DFT results

Compound & Space group & System & Functional & Remark & Result \\
\hline
LiGaSSe & I212121 & - & SevenNet-0 (machine-learned potential) & - & lowest optical phonon at the zone centre (negative if imaginary) 81.20 cm⁻¹ \\
GaAlBi2 & P-4m2 & - & PBEsol & - & lowest optical phonon at the zone centre (negative if imaginary) 33.75 cm⁻¹ \\
In2GaTl2Sb5 & Imm2 & - & MACE-MPA-0 (machine-learned potential) & - & lowest optical phonon at the zone centre (negative if imaginary) 29.16 cm⁻¹ \\
Na2TaNbO6 & P4/mmm & - & PBE & - & lowest optical phonon at the zone centre (negative if imaginary) -175.5 cm⁻¹; mean electronic relative permittivity 5.690; long-wavelength refractive index (mean over directions) 2.385; birefringence (extraordinary less ordinary index) -0.006 \\
Hf2NCl & P-6m2 & - & PET-OMat-S (machine-learned potential) & - & lowest optical phonon at the zone centre (negative if imaginary) 75.27 cm⁻¹ \\
Ni3HgC & Pm-3m & - & PET-OMat-S (machine-learned potential) & - & lowest optical phonon at the zone centre (negative if imaginary) 109.8 cm⁻¹ \\
InGaAlSb3 & Imm2 & -2% biaxial strain in the (100) plane & PBEsol & - & lowest optical phonon at the zone centre (negative if imaginary) 35.84 cm⁻¹ \\
2H-CuInO2 & P63/mmc & - & PBEsol & - & lowest optical phonon at the zone centre (negative if imaginary) 36.92 cm⁻¹ \\
KLiS2 & P63/mmc & - & SevenNet-0 (machine-learned potential) & - & lowest optical phonon at the zone centre (negative if imaginary) -45.72 cm⁻¹ \\
titanium disulphide (TiS2) & - & sheet, on the lattice of SnS2 & PBEsol & doubtful & lowest optical phonon at the zone centre (negative if imaginary) -54.77 cm⁻¹ \\
Na2MgZnAs2 & P-4m2 & +1% biaxial strain in the (001) plane & PET-MAD-S 1.6 (machine-learned potential) & - & lowest optical phonon at the zone centre (negative if imaginary) 99.91 cm⁻¹ \\
2H-tungsten(IV) telluride & P63/mmc & - & rev-vdW-DF2 & - & lowest optical phonon at the zone centre (negative if imaginary) 19.11 cm⁻¹ \\
PdCoSi2 & P21/m & - & PET-OMat-S (machine-learned potential) & - & lowest optical phonon at the zone centre (negative if imaginary) 119.2 cm⁻¹ \\
NaAlSi & P4/nmm & +1.5% uniaxial strain along [001] & vdW-DF-cx & - & lowest optical phonon at the zone centre (negative if imaginary) 108.8 cm⁻¹ \\
InAlO3 & R3m & - & PBE+D3(BJ) & - & lowest optical phonon at the zone centre (negative if imaginary) 179.8 cm⁻¹ \\
Si5GeP8 & Pm & - & PET-OMat-S (machine-learned potential) & - & lowest optical phonon at the zone centre (negative if imaginary) -141.6 cm⁻¹ \\